r²SCAN predicts that K<sub>13</sub>S<sub>2</sub> (R-3) has a ΔE<sub>f</sub> of -0.4 eV/atom.
r²SCAN predicts that Ca(SCN)<sub>2</sub> (P2<sub>1</sub>/c) has a ΔE<sub>f</sub> of -0.5 eV/atom.
r²SCAN gives Ga<sub>2</sub>O<sub>3</sub> (C2) a ΔE<sub>f</sub> of -2.0 eV/atom. In experiments on Ga2O3 (C2/m), the formation enthalpy is -1080 kJ/mol (298 K).
r²SCAN predicts that CoHg<sub>2</sub> (P4/mmm) has a ΔE<sub>f</sub> of 0.3 eV/atom.
r²SCAN gives Li7PbSi2 (Cmmm) a ΔE<sub>f</sub> of -0.3 eV/atom.
r²SCAN predicts that YbAg<sub>5</sub> (P6<sub>3</sub>mc) has a ΔE<sub>f</sub> of -0.2 eV/atom.
DFT-LDA predicts that Zr<sub>3</sub>Cu (P4/mmm) has a ΔE<sub>f</sub> of -0.1 eV/atom.
GGA-PBE gives In<sub>2</sub>AlAsTe<sub>3</sub> (Pm) a ΔE<sub>f</sub> of -0.3 eV/atom.
r²SCAN predicts that LiZnGa (P-3m1) has a ΔE<sub>f</sub> of -0.2 eV/atom.
r2SCAN+rVV10 gives GaBr2 (Pnna) a ΔE<sub>f</sub> of -0.8 eV/atom.
r2SCAN+rVV10 predicts that Au<sub>2</sub>Se (P4/nmm) has a ΔE<sub>f</sub> of 0.0 eV/atom.
r2SCAN+rVV10 predicts that K<sub>2</sub>Cu<sub>2</sub>PTe (Pmmn) has a ΔE<sub>f</sub> of -0.5 eV/atom.